First-principles data

At the r²SCAN level, MgNi3 in Pm-3m shows a formation energy per atom of 0.0 eV atom⁻¹. According to r²SCAN, BaBiTa2N5 in Amm2 has a theoretical density of 9.83 g cm⁻³, an E_coh of 5.69 eV atom⁻¹ and an electronic DOS g(EF) of 0.031 per eV per atom. At the r²SCAN level, BaMnO3 in P-6m2 shows a formation energy per atom of -2.6 eV atom⁻¹. At the PBE level, Cu3VO4 (copper(I) orthovanadate) in I-42m shows a V/N of 12 A^3/atom. Measurements on SbI3 (R-3) find a formation enthalpy of -23 kcal/mol (BiI3 type, 298 K). At the r²SCAN+D4 level, rhombohedral SbI3 in R-3 shows a formation energy per atom of -0.4 eV atom⁻¹. According to PBE, LiBaInP2 in C2/c has a V/N of 25 A^3/atom. At the PBEsol, harmonic level, BaNbO2N in P4mm shows a lowest Γ-point optical phonon frequency (PBEsol, negative if imaginary) of 130 cm⁻¹, a PBEsol wavenumber of the highest mode at q = 0 with no LO-TO correction of 750 cm⁻¹, a lowest cell-doubling zone-boundary phonon frequency from PBEsol (imaginary frequencies given as negative) of 78 cm⁻¹, a GGA-PBEsol frequency of the leading phonon instability (negative, 0 if absent) of 0 cm⁻¹, a PBEsol highest phonon frequency ω_max of 919 cm⁻¹ and a ⟨ωph⟩ from PBEsol of 313 cm⁻¹. According to r²SCAN, Ni2Be9B in R3m has a formation energy per atom of -0.1 eV atom⁻¹. At the r²SCAN+U level, RbAgMnI4 in I-4 shows a magnetic moment per atom of 0.0 Bohr magnetons per atom. At the r²SCAN level, NaFeS2 in R-3m shows a largest atomic magnetic moment of 3.79 μB, a magnetization of 0.00 T and an energy by which FM order is favored over the best competing order of -92.3 meV per magnetic atom. At the r²SCAN+U+rVV10 level, Na3BiMn2O6 in P-1 shows a V/N of 12 A^3/atom. According to r²SCAN, FeBeSi in Fdd2 has a magnetic moment per atom of 0.0 Bohr magnetons per atom. When KClO4 (orthorhombic, Pnma) is measured, the formation enthalpy is -433.3 kJ/mol (298 K). According to PBE, KClO4 in P-4 has a formation energy per atom of -0.6 eV atom⁻¹. At the HSE06 level, LiMg6GaO8 in Fm-3m shows a V/N of 9 A^3/atom. According to r²SCAN+rVV10, MgCu in Pm-3m has a formation energy per atom of 0.0 eV atom⁻¹. At the r²SCAN level, Sc3Co3Ge2Si in P-62m shows a G-modulus of 78 GPa and an elastic modulus (E) of 193 GPa.